Computed values

crystal & symmetry & case & method & result \\
\hline
trigonal MgZnO₂ & P3m1 & +1% biaxial strain in the (0001) plane & PBEsol & C33 146.4 GPa; C44 46.35 GPa; E(ε) − E(0) 1.168 meV atom⁻¹; direction-averaged in-plane stress σip (positive for tension) 1.876 GPa; ν (Hill average) 0.350; polycrystalline longitudinal elastic wave velocity vl 6.547 km s⁻¹ \\
TiMoC & I41md & - & PBEsol & C33 290.2 GPa; C44 98.65 GPa; direction-averaged ωp 3.024 eV; intraband plasma frequency ωp (E ∥ ab) 3.286 eV; intraband plasma frequency ωp (E ∥ c) 2.416 eV; orientation-averaged ρλ product 13.62 10⁻¹⁶ Ω m² \\